DFT results

GFN1-xTB (tight binding) predicts that Ge$_5$Si$_3$ [#156] (+3.6% axial strain along [1-100] at fixed cross-section) has a lowest zone-center optical phonon frequency (negative if imaginary) of 45.64 cm⁻¹.

MACE-MPA-0 (machine-learned potential) predicts that rhombohedral ordered In0.5Ga0.5AlO3 [R3] has a lowest zone-center optical phonon frequency (negative if imaginary) of 153.1 cm⁻¹.

LDA predicts that Pb$_2$ZrTiO$_6$ [#25] (remark: doubtful) has an electron band mass of 0.99 m_e.

PBEsol predicts that Bi$_2$ScAlO$_6$ [#123] (pressure: 3 GPa) has a volume per atom of 11.7 A^3/atom.

PET-OMat-S+D3(BJ) (machine-learned potential) gives HfZr$_3$O$_8$ [#12] a volume per atom of 12.8 A^3/atom.

PBEsol gives Mg [#166] an incompressibility of 38 GPa. Experimentally, Mg (P63/mmc) has a bulk modulus of 35.7 GPa.

PBE predicts that TaSi$_3$Ge$_4$ [#215] has a volume per atom of 23.4 A^3/atom.

HSE06@PBE gives HfSi3O8 [C2/m] a calculated smallest valence-to-conduction band gap at the same k-point of 5.513 eV.

r2SCAN gives HfN [Fm-3m] (on the lattice of TiN) (remark: without LO-TO splitting) an ω$_{max}$(Γ) of 692 cm⁻¹.

HSE06@PBE predicts that Al<sub>4</sub>GaInN<sub>6</sub> [No. 8] ((010)-plane biaxial strain: -2%) has a calculated smallest valence-to-conduction band gap at the same k-point of 3.639 eV.

rev-vdW-DF2 gives a two-dimensional structure of WMoS$_2$Te$_2$ an electron band mass of 0.47 m_e.

SCAN predicts that a two-dimensional structure of AlN has an electron affinity of 2.15 eV.